{"compound": "VOCl (vanadium(III) oxide chloride)", "space_group": "Pmmn", "system": "2D form, 2L", "method": "PBE+D3(BJ)", "cleavage energy Ecl [J m-2]": 0.27}
{"compound": "ZrTiNTe₂", "space_group": "R3m", "system": "2D form, 1L nanosheet", "method": "PBE+D3(BJ)", "cleavage energy Ecl [J m-2]": 0.59}
{"compound": "GaSbTe₃", "space_group": "R3m", "system": "2D form, 1L nanosheet", "method": "PBE+D3(BJ)", "cleavage energy Ecl [J m-2]": 0.50}
{"compound": "GaInSe₂", "space_group": "Pmn2₁", "system": "2D form, 1L nanosheet", "method": "PBE+D3(BJ)", "cleavage energy Ecl [J m-2]": 0.30}
{"compound": "Pt₃Se₄S₂", "space_group": "R3", "system": "2D form, 1L nanosheet", "method": "optB88-vdW", "cleavage energy Ecl [J m-2]": 0.43}
{"compound": "Ge₂SSe", "space_group": "P2₁/m", "system": "2D form, 1L nanosheet", "method": "rev-vdW-DF2", "cleavage energy Ecl [J m-2]": 0.51}
{"compound": "NiBr₂ (nickel(II) bromide)", "space_group": "R-3m", "system": "2D form, 1L nanosheet", "method": "PBE+D3(BJ)", "cleavage energy Ecl [J m-2]": 0.25}
{"compound": "CdI2-type platinum diselenide", "system": "2D form, 5L", "method": "PBE+D3(BJ)", "cleavage energy Ecl [J m-2]": 0.74}
{"compound": "LaYTe6", "space_group": "Amm2", "system": "sheet, 1 layer", "method": "PBE+D3(BJ)", "remark": "doubtful", "cleavage energy Ecl [J m-2]": 0.44}
{"compound": "InS", "space_group": "P63/mmc", "system": "sheet, 1 layer", "method": "PET-OMAD-S+D3(BJ) (machine-learned potential)", "cleavage energy Ecl [J m-2]": 0.46}
{"compound": "ZnPbO₂", "space_group": "P4mm", "system": "2D form, 1L nanosheet", "method": "rVV10", "cleavage energy Ecl [J m-2]": 0.43}
{"compound": "ReWS₄", "space_group": "Cm", "system": "2D form, 2L", "method": "PBE+D3(BJ)", "cleavage energy Ecl [J m-2]": 0.59}
{"compound": "MoSeTe", "space_group": "R3m", "system": "2D form, 2L", "method": "LDA", "cleavage energy Ecl [J m-2]": 0.29}
{"compound": "TaWSe4", "space_group": "C2/m", "system": "sheet, 1 layer", "method": "PBE+D3(BJ)", "cleavage energy Ecl [J m-2]": 0.60}
{"compound": "WSeTe", "space_group": "P-3m1", "system": "2D form, 2L", "method": "PBE+D3(BJ)", "cleavage energy Ecl [J m-2]": 0.68}
{"compound": "P-copper tungsten sulfide", "system": "2D form, 1L nanosheet", "method": "PBE+D3(BJ)", "cleavage energy Ecl [J m-2]": 0.38}